Simulation summary

RPBE on r²SCAN geometries gives WC (P-6m2, hexagonal) a formation energy (against diamond) of -0.20 eV per atom.

ωB97M-V//ωB97X-D3(BJ) gives the fragmentation of gaseous CBrI⁺ to CI⁺ and a neutral Br atom (remark: not checked against measurements) a dissociation energy at 0 K of 2.77 eV.

HISS gives S on Si's site in diamond cubic Si (Fd-3m) (net spin 1 μB at charge +1 and 0 μB at charge 0) (remark: such values missed their lab check) a vertical emission energy if radiative (electron capture at charge +1) of 0.20 eV, a vertical photoionization energy (electron release from charge 0) of 0.24 eV, a vertical emission energy if radiative (hole capture at charge 0) of 1.17 eV and a vertical photoionization energy (hole release from charge +1) of 1.21 eV.

scalar-relativistic r²SCAN gives an isolated neutral N–Ni atom pair (lowest electronic state found, spin-unrestricted) a net number of unpaired spins (0.125 Å apart) of 1, a net number of unpaired spins (0.15 Å apart) of 1, a net number of unpaired spins (0.2 Å apart) of 1, a net number of unpaired spins (0.25 Å apart) of 1, a net number of unpaired spins (0.3 Å apart) of 1 and a net number of unpaired spins (0.35 Å apart) of 1.